First-principles data

GGA-PBEsol run on Sr3YO (strontium yttrium oxide) [Pm-3m, no. 221] finished: average volume per atom = 30 Å³/atom
r2SCAN+SOC run on Sc6NiRu2Ir3 intermetallic [C2/m, no. 12], +3% strain applied along the [010] axis finished: average volume per atom = 17 Å³/atom
GGA-PBEsol run on CsLi2Cl2I [P2_1/m, no. 11] finished: average volume per atom = 31 Å³/atom
GGA-PBEsol run on CaMg5Se6 (calcium magnesium selenide) [C2/m, no. 12] finished: average volume per atom = 21 Å³/atom